First-principles data

formula, symmetry, case, method, remark, ionization potential [eV]
(110) CsKO surface, F-43m, 11.7 Å film, PBE+D3(BJ), -, 2.2
As4P3I3, Cm, "sheet, 2 layers", PBE+D3(BJ), doubtful, 5.2
(11-20) Sc3AlN4 surface, R-3m, 6.2 Å film, r²SCAN, -, 3.8
BiSbI2Br4, -, 2D sheet, PBEsol, -, 6.5
(11-20) PbCdSeTe surface, R3m, 8.5 Å film, LAK, -, 4.9
SnSSe, P3m1, "2D sheet, 1 layer", RPBE+D3, doubtful, 5.8
(10-10) NaLi2H3 surface, P-3m1, 13.1 Å film, HSE06@PBE, -, 4.8
(110) rock-salt yttrium mononitride surface, -, 6.9 Å film, HSE06@PBE, -, 3.6